According to rev-vdW-DF2, VNbO5 (space group P4/nmm, #129) (remark: doubtful) has a conduction-band effective mass of 1.51 m_e.
According to LDA, C4H12Br4FeAs (space group F-43m, #216) (pressurized to 1 GPa) has a conduction-band effective mass of 6.28 m_e.